Computed values

Y2ScGaN4 [R3m]
functional: SCAN
harmonic mean of the directional hole effective masses: 0.636 m₀

AlGaPAs [Pmc2_1], under an applied pressure of 0.5 GPa
functional: CHGNet 0.3.0 (machine-learned potential)
V/N: 22 A^3/atom

V2O5 [Pmm2]
functional: revTPSS
DOS within ~0.4 eV of E_F: 0.144 states/eV per atom

Li5SbO5 [C2/m]
functional: DFT-PBE
theoretical E_g^dir: 2.706 eV

rhombohedral BiFeO3, under an applied pressure of 20 GPa
functional: DFT-PBE
net magnetization: 0.0 μ_B/atom
experiment: BiFeO3 (perovskite): saturation moment per atom = 0.01 μB (in a saturating field, 5 K, weak ferromagnetism of canted antiferromagnet, epitaxial film, SQUID magnetometry)

VHfSiN [R3m], constrained to the TiHfSiN lattice
functional: optB88-vdW
DOS within ~0.2 eV of E_F: 0.815 states/eV per atom
mean magnitude of the group velocity on the Fermi surface: 3.145 10⁵ m/s

ZrHfO4 [Cmmm], constrained to the ZrGeO4 lattice
functional: GW (G₀W₀@PBE)
theoretical band-gap energy: 5.7 eV

ZrTa2WC4 [Cmmm], +2% biaxial strain in the (010) plane
functional: DFT-PBE
V/N: 12 A^3/atom